Computed values

HSE06 run on PtSe in R3m, biaxial ε_∥ = +3%, (0001) plane finished: electronic density of states near the Fermi level (within about 0.2 eV) = 0.392 states/eV per atom, strain energy per atom = 18.09 meV atom⁻¹, direction-averaged in-plane stress σ_ip (positive for tension) = 4.673 GPa
PBEsol run on Nb6VAl in Cmmm finished: computed E_g = 0.00 eV
r2SCAN run on BaLa2InN in P4/mmm finished: formation enthalpy = -0.83 eV/atom
r2SCAN+SOC run on K2ThPbSeS3 in Pm finished: atomic volume = 29.5 Å³/atom
DD-r2SCANH run on Au2WS4 in I-42m finished: computed smallest direct gap = 2.080 eV
PBEsol run on Be3Hg2Se3Te2 in Cm finished: average of the 4 shortest interatomic distances from the Be site = 2.343 Å
r2SCAN+rVV10 run on CaZn3S2Se2 in R3m finished: atomic volume = 23.3 Å³/atom
HSE06 run on Nb4ZnSiC2 in P-6m2 finished: formation enthalpy = -0.58 eV/atom
r2SCAN run on Ga4Al2Sb5As in C222 finished: electronic density of states near the Fermi level (within about 0.4 eV) = 0.360 states/eV per atom, maximum zone-centre vibrational frequency of the computational cell = 266.4 cm^-1
Stillinger-Weber (force field) run on Zn4S3Te in P3m1 finished: polycrystalline shear modulus in the Voigt-Reuss-Hill approximation = 35.87 GPa, aggregate Young's modulus Y (VRH) = 96.80 GPa, elastic stiffness constant C11 = 188.3 GPa, elastic stiffness constant C12 = 97.05 GPa, elastic stiffness constant C13 = 71.59 GPa, elastic stiffness constant C33 = 131.5 GPa
WC run on ZnV2O6 in Amm2, biaxial ε_∥ = -1%, (001) plane finished: strain energy per atom = 1.397 meV atom⁻¹, direction-averaged in-plane stress σ_ip (positive for tension) = -1.540 GPa
r2SCAN run on MoAu2 in Fd-3m finished: formation enthalpy = 0.74 eV/atom
r2SCAN+D3(BJ) run on TlGaSSe in P63mc, +3.6% biaxial strain in the (0001) plane finished: computed E_g = 0.26 eV
SCAN+rVV10 run on Cd4ZnSTe4 in R3m (remark: doubtful: it includes the strain energy of another functional's geometry) finished: formation enthalpy = -0.47 eV/atom
vdW-DF3-opt2 run on InSiS3 in P-31m, +1% biaxial strain in the (0001) plane (remark: without LO-TO splitting) finished: maximum zone-center phonon frequency (no LO-TO splitting) = 563 cm^-1
PBEsol run on Fe2PtPd in Cmmm finished: Poisson's ratio (Hill) = 0.299, speed of sound (longitudinal, polycrystalline) = 5.194 km/s, polycrystalline shear wave velocity = 2.783 km/s, θ_D^el = 390.6 K
PBEsol run on Al4P3Bi in R3m finished: bulk modulus K = 70 GPa
LDA run on Pb4CdSe5 in I4/m finished: atomic volume = 26.1 Å³/atom
GFN1-xTB (tight binding) run on Pb4SSe2Te in P2/m, biaxial ε_∥ = +0.8%, (001) plane finished: atomic volume = 26.4 Å³/atom
r2SCAN run on Cu5Sn in C2 finished: formation enthalpy = 0.05 eV/atom
SCAN+rVV10 run on Ba2Zn2Al in Immm (remark: doubtful: it includes the strain energy of another functional's geometry) finished: formation enthalpy = -0.25 eV/atom
PBEsol run on MgCdSSe in P3m1, biaxial ε_∥ = -0.5%, (0001) plane finished: lowest optical phonon frequency at Γ (imaginary shown as negative) = 55.47 cm^-1, lattice thermal conductivity (κ_xx + κ_yy + κ_zz)/3 at room temperature = 7.882 W/m·K, basal-plane (⊥ c) lattice thermal conductivity at room temperature = 8.756 W/m·K, lattice thermal conductivity in the c direction at room temperature = 6.134 W/m·K, isotropic average of the lattice thermal conductivity tensor at room temperature in the absence of isotopic disorder = 8.107 W/m·K
PBEsol run on Ta3Ni in Pm-3n finished: bulk modulus K = 218 GPa
MACE-MPA-0 (machine-learned potential) run on TiNb2Cr in P4/mmm (remark: without LO-TO splitting) finished: maximum zone-center phonon frequency (no LO-TO splitting) = 227 cm^-1